Simulation summary

MFM capacitor at V = 0 (film: Pca21 Hf₀.₅Zr₀.₅O₂ (001), both electrodes: TiN (111) with Ti termination), 8 cation planes thick, ordered alloy, rock-salt TiN strained to fit the film, single domain, polarization counted from cubic fluorite, with Ga in place of all the outermost cations and 1/2 O removed for each outermost cation at its top interface, polarized toward the top interface, at the interface that the polarization points away from
functional: r2SCAN+rVV10
remark: not checked against measurements; an interface reacted
Hf(film)–Ti(electrode) contacts per unit interface area: 13.9 per nm²
smallest interatomic separation between film-side Hf and electrode-side Ti: 2.95 Å
average Hf–Ti contact length (Hf in the film, Ti in the electrode): 3.47 Å